First-principles data

Gd2O3 in P21/m, no. 11 by BEEF-vdW -> maximum local moment m_max 6.84 μ_B, μ_0M 0.00 T, energy change from FM to the most stable non-FM ordering -5 meV per magnetic atom
SnGeO3 in R-3, no. 148 by DFT (PBEsol) -> calculated electronic band gap 2.25 eV
YSc22MoSe24S24 in P1, no. 1 by r2SCAN meta-GGA -> bulk modulus 54 GPa
Al3AsS3 in Pc by r2SCAN+rVV10 -> bulk modulus 49 GPa
AgCdBeAlS4 in Pc, no. 7, Pd_Ag defect by the study of a defect (r2SCAN+rVV10, along one configuration coordinate) -> Huang-Rhys factor of the defect 11.3, acceptor-related photoluminescence bandwidth (room temperature) 0.35 eV
TlGaF6 in R-3 by r2SCAN+rVV10 -> elastic shear modulus 27 GPa, E-modulus 66 GPa
SmTiO2N in Pmc21, no. 26 by r2SCAN meta-GGA -> mean atomic volume 11.8 A^3/atom
ScZr3Ru4Te4 in P-43m, no. 215 by r2SCAN meta-GGA -> E_form -0.79 eV per atom
Mo3CrC4 in P-6m2 by r2SCAN meta-GGA -> bulk modulus 356 GPa
LiMg12Ni4TcO18 in P4/nmm, no. 129 by r2SCAN+U -> mean atomic volume 9.3 A^3/atom
(221) Ti2Pd5 surface in C2/c, no. 15 by r2SCAN meta-GGA -> work function φ 4.42 eV
Cs2S8O25 in P-1, no. 2 by r2SCAN+rVV10 -> mean atomic volume 15.7 A^3/atom
Li2CaMgAl2N4 in P-1, no. 2 by r2SCAN meta-GGA -> mean atomic volume 11.2 A^3/atom
Li3Ni2SbO6 in Fddd, no. 70 by r2SCAN+U -> bulk modulus 126 GPa
Mg2Ti3Pt23 in R-3m, no. 166 by r2SCAN meta-GGA -> bulk modulus 245 GPa
Ba2CeYTi2N6 in P21, neutral N vacancy, N-rich by r2SCAN meta-GGA -> formation energy 4.15 eV
CaSc2ThHfN5 in Cm, no. 8 by r2SCAN meta-GGA -> E_form -1.85 eV per atom
(130) CrTi2N3 surface in Immm, no. 71 by r2SCAN meta-GGA -> surface energy σ 1.40 J/m^2
Sr3Ge2O7 in I4/mmm by r2SCAN meta-GGA -> mean atomic volume 12.1 A^3/atom
MgHfPt2Sb2 in P-4m2, no. 115, H_i defect by r2SCAN+rVV10 -> binding energy E_b of one inserted H atom -1.23 eV, volume occupied by a single inserted H atom 1.6 Å^3, net spin moment change of the simulation cell after inserting one hydrogen atom 0.00 μ_B
Cs2Rb6K6Si4Te3F24 in R-3m, no. 166 by HSE06 hybrid DFT -> calculated min. direct gap 3.09 eV, calculated SOC-corrected band gap 2.86 eV
KNaLiTlF6 in P21, no. 4 by r2SCAN meta-GGA -> bulk modulus 42 GPa
Be8BPO6N4 in P21, no. 4 by r2SCAN+rVV10 -> elastic shear modulus 193 GPa, E-modulus 459 GPa
NaScSnO4 in P21/c by HSE06 hybrid DFT -> calculated min. direct gap 4.65 eV
Ag12Cu4SbBr15 in Fmm2, (100) surface by r2SCAN meta-GGA -> surface energy σ 0.01 J/m^2
Mg11Fe4O15 in Immm, no. 71 by r2SCAN meta-GGA -> net spin moment 0.00 μB/atom
ErCu2Al3 in P6/mmm by r2SCAN meta-GGA -> elastic shear modulus 80 GPa, E-modulus 193 GPa
SbAs7O20 in P1, no. 1 by r2SCAN+rVV10 -> E_form -1.30 eV per atom
MgAlVO4 in Imma, no. 74 by r2SCAN meta-GGA (remark: the magnetic order is undecided) -> maximum local moment m_max 1.52 μ_B, μ_0M 0.00 T, energy change from FM to the most stable non-FM ordering -1 meV per magnetic atom
Be4ZrN4 in P2/c, no. 13 by r2SCAN meta-GGA -> E_form -1.22 eV per atom
Hf2PdPtAlSb in R3m, no. 160 by HSE06 hybrid DFT -> calculated min. direct gap 1.41 eV, calculated SOC-corrected band gap 1.10 eV
MgTiO2 in P63/mmc by r2SCAN, harmonic -> min. optical phonon freq. at Γ (DFT-r2SCAN, neg. if imag.) 162 cm⁻¹, ω_max(Γ) (r2SCAN, no LO-TO splitting) 711 cm⁻¹, minimum r2SCAN phonon frequency at cell-doubling zone-boundary points (negative if imaginary) 94 cm⁻¹, wavenumber of the largest imaginary mode at the r²SCAN level (written as negative, 0 if absent) 0 cm⁻¹, maximum phonon energy ħω_max (r²SCAN) 731 cm⁻¹, average phonon frequency (r2SCAN) 406 cm⁻¹